DFT results

HSE06 on r2SCAN geometries predicts that a Ga atom (bonded to 4 O; 2.98 Å from the defect) at an O vacancy holding one H (charge +1; as H on metal; the missing O was bonded to 2 In and 1 Ga; nearest metals Ga at 1.9 Å, In at 2.7 Å, Ga at 3.0 Å, Ga at 3.2 Å and In at 3.2 Å) in a-InGaO (In:Ga = 1:2) (remark: such values missed their lab check; a learned potential made the glass) has a nuclear quadrupole coupling constant C_Q of ⁷¹Ga of 24.7 MHz.

r2SCAN+rVV10 with HSE06 band edges gives Sc(Ga) in zinc-blende GaSb (optimal growth conditions for doping, Sc at -2.27 eV and Ga at -0.42 eV on a chemical-potential scale where the pure elements are 0) (remark: an unsure finite-size correction; not checked against measurements) a formation energy at the VBM for charge state 0 of 1.71 eV, a formation energy at the VBM for charge state -1 of 2.94 eV, a formation energy at the VBM for charge state -2 of 4.36 eV and a defect formation enthalpy with the Fermi energy at midgap of 1.71 eV.

ωB97X-D3(BJ) predicts that the BBr₂F + HF → BBrF₂ + HBr protolysis transition state in the gas phase (on the singlet surface) has a forming H–Br bond length of 1.71 Å and a H–Br Mayer bond order (forming bond) of 0.49.

rev-vdW-DF2 predicts that AlI3 adsorbed on Al/Rh-terminated RhAl(110) precovered with 15.8 Al per nm² (1.01 nm² cell) (remark: this method missed its lab check on clean surfaces; the surface itself rearranges; an adsorbed state may be short-lived; it may split as it lands; the clean surface was searched harder than the layer) has an adsorption energy penalty vs. the clean surface (positive = weaker binding) of 0.64 eV.

r2SCAN+rVV10 predicts that the band of the O-H stretch of OH bonded to Si (the higher in wavenumber of 2 such; one mode per cell) at the reacting site after the step Y-O-H* + HfCl4 → Y-O-HfCl3* + HCl (earlier: YCp3 binds at O-H and loses Cp as CpH, then H2O replaces the grafted group's Cp with OH, releasing CpH (twice)) on α-cristobalite SiO2(101) with 4.9 single silanols per nm² (1.6 nm² cell) (remark: not checked against measurements; one OH had gained or lost an atom beforehand, which the equation doesn't show; the product may have lower forms) has an IR intensity per cell with the field normal to the surface of 42 km/mol.

PBEsol predicts that an individual Au atom on the (100) surface of Pd has a d(ad–Pd), shortest, most stable site of 2.66 Å, an adatom height at the lowest-energy site, relative to the outermost atom of the clean surface of 1.76 Å, a net Bader charge at the lowest-energy adsorption site of -0.14 e and a size of the adatom's Hirshfeld spin moment at its lowest-energy binding site of 0.00 Bohr magnetons.

RPBE//rev-vdW-DF2 gives the reaction SiH3CH3* → CH3* + SiH3* on Ru/Si-terminated CsCl-type RuSi(110) precovered with 14.4 Si per nm² (0.97 nm² cell) (remark: the surface itself rearranges; the layer rearranges into a higher form than its reference, and a lower one may exist) a reverse reaction barrier with respect to separately adsorbed products of 2.71 eV.

r2SCAN predicts that an O atom (bonded to 4 In; to 3 In without the defect; 2.37 Å from the defect) at interstitial H (charge -1; as H on metal; nearest metals In at 1.9 Å, In at 1.9 Å, In at 2.3 Å, In at 3.0 Å and Zn at 3.6 Å) in amorphous In-Zn oxide (In:Zn = 5:1) (remark: such values missed their lab check; a learned potential made the glass; usually not the lowest form at this charge) has a ¹⁷O C_Q of -1.77 MHz and a quadrupole asymmetry parameter η of 0.41.

HSE06 on r2SCAN geometries gives a Ga atom (bonded to 4 O; 3.95 Å from the defect) at an O vacancy (charge 0; the missing O was bonded to 2 Ga; nearest metals Ga at 1.4 Å, Ga at 1.6 Å, Ga at 2.7 Å, Ga at 3.6 Å and Ga at 3.6 Å) in amorphous Ga2O3 (remark: such values missed their lab check; a learned potential made the glass) a nuclear quadrupole coupling constant C_Q of ⁷¹Ga of -17.2 MHz.

TASK predicts that a near-interface V_O plus N for SiO₂ on Si(001) (interface model 3) (in the silicon, 0.3 Å away from interface 1) (remark: one site in one model; shallow levels aren't counted; includes a wider rearrangement of the stack; its depth differs with its charge) has a stable charge state q for EF = EV (Si) of 1 e and a stable defect charge at the n-type limit of the Si gap (EF = E_CBM) of -1 e.

HSE06 predicts that O on C's site with added H near the interface of nitrided SiO2 on the polar faces of 4H-SiC (0.9 Å into 4H-SiC from interface 1, Si face (0001) of 4H-SiC against nitrided SiO₂) (remark: one site in one model; not checked against measurements) has an energy gained by moving H from an interstitial site 4.9 Å into 4H-SiC to the bound site, EF at the valence-band edge of 4H-SiC of 0.71 eV, a binding energy (positive if bound) relative to interstitial H 4.9 Å into the 4H-SiC, Fermi level at mid-gap of 4H-SiC of 2.42 eV and a binding energy (positive if bound) relative to interstitial H 4.9 Å into the 4H-SiC, Fermi level at the CBM of 4H-SiC of 1.20 eV.

rev-vdW-DF2 predicts that cyclo[CCHCHCHCH] adsorbed on Ni-terminated δ-Ni2Si(100) (axes b < a < c) precovered with 15.3 Si per nm² (slab cell with a surface area of 1.05 nm²) (remark: this method missed its lab check on clean surfaces) has a formation energy w.r.t. CH₄(g) + H₂(g) of 5.62 eV and an adsorption energy penalty vs. the clean surface (positive = weaker binding) of 0.21 eV.

r2SCAN on HSE06 geometries predicts that Al(Hf)-W(Hf) in monoclinic HfO₂ (charge -1, spin 1, about C1 symmetry, nucleus: Hf with 7 O at 2.03 to 2.27 Å, 3.3 Å from the atom with the most spin) (remark: hardly checked against measurements for such a metal; the isotropic part lacks core polarization) has an isotropic hyperfine coupling constant of ¹⁷⁷Hf of 4.52 MHz and a ¹⁷⁷Hf dipolar HFC A_dip (A∥ = A_iso + 2A_dip) of 0.21 MHz.

DD-r2SCAN gives Pt on Al's site in α-Al2O3 [R-3c] (net spin 1 μB at charge +2 and 0 μB at charge +1) a transition level ε(2+/+) measured from the VBM of 0.88 eV and a transition level ε(2+/+) measured down from the CBM of 9.27 eV.

HSE06 gives S(Ge)-Oᵢ in diamond-cubic Ge (at the measured lattice, charge +1, Cs symmetry, local vibrational mode: the highest of 3, an asymmetric Ge-O-Ge stretch) (remark: the cell may be too small) a harmonic frequency calculated in the 64-atom host supercell with one k-point of 878 cm^-1.

HSE06 gives Mg(Zn)-W(In) in InGaZnO₄ [No. 10] (Ga and Zn ordered in rows, charge +2, spin 1/2, on the In site with 6 O at a mean 2.19 Å, about C1 symmetry, nucleus: O with 1 W at 2.01 Å, 1 Zn at 2.06 Å and 2 In at 2.22 to 2.24 Å, 2.01 Å from the atom with the most spin, the lower in isotropic coupling's size of 2 such) (remark: sensitive to the k-mesh) an isotropic hyperfine interaction with the oxygen-17 nucleus of -3.39 MHz, an electron–nuclear dipolar coupling constant T for ¹⁷O (A∥ = A_iso + 2T) of -5.16 MHz, an e²qQ/h for ¹⁷O of -0.99 MHz, a η of 0.60, a local spin population from Voronoi analysis of 0.042 electrons and an atomic p spin population ρp (PAW sphere) of 0.011 electrons.

ωB97M-V/SMD//B3LYP-D4 gives the aqueous SiF₃-OSiH₃ + F⁻ reaction (Si–O cleavage, SiO₂ cluster model) (4 extra explicit H2O, [etchant] = 1 M, associative pathway) (remark: this method missed its lab check) a ΔE(INT4, adduct) vs. separated reactants of -91.5 kJ mol⁻¹, an electronic energy of TS5 (Si–O bond cleavage) relative to the separated reactants of -78.9 kJ mol⁻¹ and an electronic energy of the product complex relative to the isolated reactants of -98.0 kJ mol⁻¹.

optB88-vdW//rev-vdW-DF2 gives the reaction CH3OH* → CH3* + OH* on Rh(111) precovered with 1.9 (MeCp) per nm² (slab cell with a surface area of 1.57 nm²) (remark: the same calculation in rev-vdW-DF2 missed its lab check on clean surfaces' barriers) an activation energy from the adsorbed reactant of 1.96 eV, a reverse reaction barrier with respect to separately adsorbed products of 2.20 eV and an apparent activation barrier, referenced to the gas-phase reactant of 1.37 eV.

r2SCAN gives diffusion of the pair of substitutional S and a vacancy on Si sites along the (112)[1-10] symmetric tilt grain boundary in C11b MoSi2 (remark: not checked against measurements) an E_segr vs the same defect in bulk MoSi₂ (<0 = bound) of -2.12 eV.

r2SCAN on r2SCAN+rVV10 geometries gives a C atom (bonded to H and 2 C; one of 5 alike) of intact adsorbed aniline on bare Cu₂O(111) surface (adsorbed at a surface density of 0.81 × 10¹⁴ per cm²) (remark: another termination may be more stable; the surface is metastable, as it has a lower form; includes a rearrangement of the slab) a ground-state Bader charge of C of -0.01 e and a range (max − min) of C 1s shifts over like atoms in the initial-state approximation of 0.18 eV.

DD-RSH-CAM gives Ca on B's site in BN [F-43m] (remark: not converged with the cell's size; this method missed its lab check on levels) a no-phonon line energy for electron trapping by the defect in charge state 0 of 4.62 eV, a Franck–Condon shift for electron capture at charge 0 of 0.78 eV, a mean energy of the phonons coupled to electron capture by a center of charge 0 of 117 meV, a lower bound on the Huang–Rhys factor S for electron capture in charge state 0 of 6.6, a classical NMP barrier (e⁻ capture, initial charge state 0) of 4.76 eV and an Eem (radiative e⁻ capture, initial charge 0) of 3.84 eV.

r2SCAN predicts that Mg(Si)-Si(N) in β-Si₃N₄ (N site type: 3 × Si at mean 1.73 Å, spin polarization 1 μB at q = +2 and 0 μB at q = +1, metastable minimum used for q = +2) has a mass-weighted structural difference ΔQ = (Σ mi ΔR_i²)^½ between charge states +2 and +1 of 1.72 amu^½ Å and a largest atomic displacement between the +2 and +1 charge states of 0.23 Å.

PBEsol predicts that P on Ta's site at the 1/2⟨111⟩ 71° mixed dislocation in Ta [Im-3m] (Burgers vector 1/2⟨111⟩, line along ⟨111⟩, glide plane (110), one defect per 8.5 Å of line) has a shortest bond length of P at the dislocation core of 2.47 Å, a Löwdin charge on P at the dislocation core of -0.08 e, a distance r from the core center, most stable site of 1.4 Å and an excess Voronoi volume of its most stable site in the clean dislocation core of -4.4 %.

RPBE//rev-vdW-DF2 gives COOH adsorbed on Ru(0001) precovered with 2.9 tmm per nm² (1.02 nm² cell, tmm: trimethylenemethane) (remark: the same calculation in rev-vdW-DF2 missed its lab check on clean surfaces) an E_form (ref. H₂O(g), CH₄(g), H₂(g)) of 2.80 eV and an adsorption energy penalty vs. the clean surface (positive = weaker binding) of 0.93 eV.